compound	system	theory	remark	result
gaseous CoCl2(AsH3)	name: (arsine)dichlorocobalt	CCSD(T)//ωB97X-D3(BJ)	not checked against measurements	vertical ionization energy 9.40 eV; vertical electron affinity 1.95 eV; adiabatic electron affinity 2.11 eV; anion vertical detachment energy 2.37 eV
(2×1)-reconstructed Si(100) carrying one Br on every dimer atom	etch step (*Si)2SiBr2 → the surface without it + SiBr2(g) (SiBr2 leaving; once the site has reacted with 1 HBr), 1.18 nm² slab cell	transition-state theory on r²SCAN+rVV10	this method missed its lab check on barriers; includes the strain of a crowded layer; the products lie above the transition state	log10 of the rate constant of crossing the barrier in s⁻¹ (25 °C) -17.9; log10 of the rate constant of crossing the barrier in s⁻¹ (250 °C) -4.1; log10 of the rate constant of crossing the barrier in s⁻¹ (600 °C) 3.2
initially bare rutile SnO2(110), after adsorbing 1.6 HCl per nm²	1.29 nm² cell	r²SCAN+rVV10	from a provisional projection; sensitive to the slab's thickness	mean Cl-Sn ICOHP (added Cl bonded to 1 Sn) -5.11 eV; mean Cl-Sn bond order ICOBI (added Cl bonded to 1 Sn) 0.68
amorphous TiO2 with 4.1 OH per nm²	reaction O-H* + Ti(NMe2)4 → O-Ti(NMe2)3* + HNMe2 (Ti(NMe2)4 = tetrakis(dimethylamido)titanium) at a full inhibitor layer of bis(dimethylamino)dimethylsilane (bound by SiMe2(NMe2)2 + H* → SiC4H12N* + C2H7N; 2.0 per nm²), less one molecule per cell,, 1.46 nm² cell	optB88-vdW//r²SCAN+rVV10	not checked against measurements; one patch of a glass that a learned potential made	reaction energy (from the separated reactants to the adsorbed products) -1.93 eV; reaction energy (from the separated reactants to the separated products) -1.28 eV
a-Si3N4 with 4.3 NH2/nm² and 4.3 NH/nm²	reaction [C11H19O2]* + MoO2Cl2 → Cl* + [C11H19O2]MoO2Cl at a full inhibitor layer of 2,2,6,6-tetramethyl-3,5-heptanedione (enol) (bound by Hthd + NH2* → C11H19O2* + NH3; 1.7 per nm²), less one molecule per cell,, in-plane cell area 1.16 nm², pressure of the gas 10 Pa	transition-state theory on rev-vdW-DF2//r²SCAN+rVV10	not checked against measurements; its edge-sharing tetrahedra may be unusually reactive; one patch of a glass that a learned potential made; the reference layer relaxed to a lower form; the slab has a lower form; with estimated vibrations	log10 of the rate constant of the reaction from the adsorbed state in s⁻¹ (400 °C) -7.5
the reaction Al(C2H5)2I* → Al(C2H5)2* + I* on Al-terminated Al3Ti(110)	-	optB88-vdW//rev-vdW-DF2	the same calculation in rev-vdW-DF2 missed its lab check	activation barrier from the adsorbed reactant 0.06 eV; energy of the transition state relative to the gas-phase reactant -1.34 eV
amorphous In-Ga-Zn oxide (In:Ga:Zn = 2:1:1)	In atom (neighbours O at 2.07, 2.09, 2.20, 2.23, 2.26 and 2.30 Å; nearest metal In at 3.17 Å; 2.73 Å from the defect) at interstitial H (charge 0; as H on metal; nearest metals Zn at 1.7 Å, In at 2.5 Å, Ga at 2.6 Å, In at 2.7 Å and In at 2.7 Å)	LAK on r²SCAN geometries	a learned potential made the glass; this form is never the stable one in HSE06	net s spin on the atom (in its PAW sphere) -0.002 electrons; net p spin on the atom (in its PAW sphere) -0.003 electrons; net d spin on the atom (in its PAW sphere) -0.001 electrons
the gas-phase reaction SiCl2(NH2)2 → SiCl(NH2)2 + Cl	-	PBE0-D3(BJ)	-	bond dissociation enthalpy at 298 K 470.5 kJ/mol; reaction entropy at 298 K and 1 bar 147 J/(mol K)